DFT results

At the r2SCAN+rVV10 level, CoCs5O2Te in P4/mmm, #123 shows a ΔE to next VB (same spin) of 0.04 eV.
At the r2SCAN meta-GGA level, KGdPdO3 in C2/m shows a ΔE to next VB (same spin) of 0.01 eV.
According to r2SCAN meta-GGA, RbCuPu2S4 (rubidium copper plutonium sulfide) in Cmcm, #63 has a ΔE to next VB (same spin) of 0.00 eV.
At the r2SCAN meta-GGA level, B3CsEuH12 in P2_12_12, #18 shows a ΔE to next VB (same spin) of 0.00 eV.
According to r2SCAN+rVV10, KCu2TeCl8 in P-1 has a ΔE to next VB (same spin) of 0.29 eV.
According to r2SCAN+rVV10, NaPuSn2Te4 (sodium plutonium tin telluride) in P2/m, #10 has a ΔE to next VB (same spin) of 0.16 eV.
According to r2SCAN meta-GGA, Ba3O5TeYb2 in P4/mmm, #123 has a ΔE to next VB (same spin) of 0.03 eV.
According to r2SCAN+U, Ba3MgW2O9 (barium magnesium tungsten oxide) in C2, #5 has a ΔE to next VB (same spin) of 0.13 eV.
According to r2SCAN meta-GGA, Cs2PdF5 (cesium palladium fluoride) in P4/mmm, #123 has a ΔE to next VB (same spin) of 1.00 eV.
According to r2SCAN+U, Ra2FeWO6 in I4/mmm has a ΔE to next VB (same spin) of 1.12 eV.
At the r2SCAN+rVV10 level, SrGdAuTe3 (strontium gadolinium gold telluride) in Cmcm, #63 shows a ΔE to next VB (same spin) of 0.05 eV.
According to r2SCAN+rVV10, Cs3CeY2S6 (cesium cerium yttrium sulfide) in C2/m, #12 has a ΔE to next VB (same spin) of 1.99 eV and a splitting between the highest spin-up and highest spin-down valence states of 1.97 eV.
According to r2SCAN meta-GGA, Ag2CuAuF6 (silver copper gold fluoride) in P-1, #2 has a ΔE to next VB (same spin) of 0.17 eV.
According to r2SCAN meta-GGA, Mg3MnN3 (magnesium manganese nitride) in P6_3/mmc, #194 has a ΔE to next VB (same spin) of 0.07 eV.
At the r2SCAN meta-GGA level, Pt3IrO8 in P63mc shows a ΔE to next VB (same spin) of 0.07 eV.
According to r2SCAN+U, perovskite F3NaNi has a ΔE to next VB (same spin) of 0.00 eV.